Simulation summary

We ran r2SCAN on CuPd9Y2 [P4/mmm] and found that its nearest neighbours (Pd–Cu) is 2.71 Å, its nearest neighbours (Pd–Pd) is 2.71 Å and its nearest neighbours (Y–Pd) is 2.87 Å.
When MnAgZn6 [P4/mmm] is calculated with r2SCAN, the nearest neighbours (Mn–Zn) is 2.66 Å, the nearest neighbours (Zn–Zn) is 2.66 Å and the nearest neighbours (Ag–Zn) is 2.73 Å.
When V4TaZr [F-43m] is calculated with r2SCAN, the nearest neighbours (V–V) is 2.55 Å, the nearest neighbours (Ta–V) is 2.99 Å and the nearest neighbours (Zr–V) is 2.99 Å.
When Cs3CuSn4 [Pmmn] is calculated with r2SCAN, the nearest neighbours (Cu–Sn) is 2.67 Å, the nearest neighbours (Cs–Cu) is 3.81 Å and the nearest neighbours (Cs–Sn) is 3.87 Å.
When Ag4Au5Ge [P4/mmm] is calculated with r2SCAN, the nearest neighbours (Ag–Ag) is 2.90 Å, the nearest neighbours (Au–Au) is 2.90 Å and the nearest neighbours (Ge–Ge) is 2.90 Å.
When SnTi5N [Immm] is calculated with r2SCAN, the nearest neighbours (Ti–N) is 2.01 Å and the nearest neighbours (Ti–Sn) is 2.87 Å.
When Np3MgK4O12 [Im-3m] is calculated with r2SCAN+U, the nearest neighbours (Np–O) is 1.96 Å, the nearest neighbours (Mg–O) is 2.24 Å and the nearest neighbours (K–O) is 2.97 Å.
We ran r2SCAN on RuNiMg4La2 [Amm2] and found that its nearest neighbours (Mg–Ni) is 2.73 Å, its nearest neighbours (La–Ru) is 2.75 Å, its nearest neighbours (Mg–Ru) is 2.79 Å and its nearest neighbours (La–Ni) is 2.87 Å.
We ran r2SCAN+rVV10 on CsCl5 [C2/m] and found that its nearest neighbours (Cl–Cl) is 2.05 Å and its nearest neighbours (Cs–Cl) is 3.51 Å.
When ZrSc2Ca3As6 [C2/m] is calculated with r2SCAN, the nearest neighbours (Zr–As) is 2.74 Å, the nearest neighbours (Sc–As) is 2.76 Å and the nearest neighbours (Ca–As) is 2.96 Å.
When Rb3AsO4 [Pnma] is calculated with r2SCAN, the nearest neighbours (As–O) is 1.70 Å and the nearest neighbours (Rb–O) is 2.70 Å.
When Zn4Ag2La [I4/mmm] is calculated with r2SCAN, the nearest neighbours (Zn–Zn) is 2.56 Å, the nearest neighbours (Ag–Ag) is 2.71 Å and the nearest neighbours (La–Zn) is 3.02 Å.
We ran r2SCAN+rVV10 on LaTlFr2I6 [Fm-3m] and found that its nearest neighbours (La–I) is 3.13 Å, its nearest neighbours (Tl–I) is 3.29 Å and its nearest neighbours (Fr–I) is 4.54 Å.
When Mg3Pt4Al [P4/mmm] is calculated with r2SCAN, the nearest neighbours (Pt–Al) is 2.61 Å and the nearest neighbours (Mg–Pt) is 2.73 Å.
We ran r2SCAN on KInSi2O6 [C2/c] and found that its nearest neighbours (Si–O) is 1.59 Å, its nearest neighbours (In–O) is 2.12 Å and its nearest neighbours (K–O) is 2.68 Å.
When VPd2Te4 [C2/m] is calculated with r2SCAN, the nearest neighbours (Pd–Te) is 2.68 Å and the nearest neighbours (V–Te) is 2.75 Å.
We ran r2SCAN on NpRb2O2F4 [C2/m] and found that its nearest neighbours (Np–O) is 1.79 Å, its nearest neighbours (Np–F) is 2.18 Å and its nearest neighbours (Rb–F) is 2.88 Å.
When Al2CaSr2P4 [C2/m] is calculated with r2SCAN, the nearest neighbours (Al–P) is 2.29 Å, the nearest neighbours (Ca–P) is 2.86 Å and the nearest neighbours (Sr–P) is 3.12 Å.
We ran r2SCAN on SnLa2CaC [P4/mmm] and found that its nearest neighbours (Ca–C) is 2.53 Å, its nearest neighbours (La–C) is 2.60 Å and its nearest neighbours (La–Sn) is 3.63 Å.
We ran r2SCAN+rVV10 on Hf4SiTe5 [C2/m] and found that its nearest neighbours (Hf–Si) is 2.61 Å and its nearest neighbours (Hf–Te) is 2.85 Å.
We ran r2SCAN on Pd6TiCa [P4/mmm] and found that its nearest neighbours (Pd–Pd) is 2.71 Å, its nearest neighbours (Ti–Pd) is 2.71 Å and its nearest neighbours (Ca–Pd) is 2.83 Å.
We ran r2SCAN+rVV10 on EuBaSiS4 [P21/m] and found that its nearest neighbours (Si–S) is 2.11 Å, its nearest neighbours (Eu–S) is 2.95 Å and its nearest neighbours (Ba–S) is 3.17 Å.
We ran r2SCAN on Cu2(SeO3)2·H2O [P21/c] and found that its nearest neighbours (H–O) is 0.98 Å, its nearest neighbours (Se–O) is 1.69 Å and its nearest neighbours (Cu–O) is 1.92 Å.
When PuK2RbI8 [P-1] is calculated with r2SCAN+U, the nearest neighbours (Pu–I) is 3.01 Å, the nearest neighbours (I–I) is 3.22 Å, the nearest neighbours (K–I) is 3.56 Å and the nearest neighbours (Rb–I) is 3.89 Å.